r2SCAN+rVV10 run on Mg-Hf codoped zincblende Al0.67Sc0.33N with 4.17% and 4.17% of the cations replaced, respectively, zero external stress, random alloy modelled by one Al28Sc16Hf2Mg2N48 SQS finished: effective coordination number of Hf = 4.0, mean bond length of Hf = 2.042 Å, effective coordination number of N = 3.8, mean bond length of N = 1.963 Å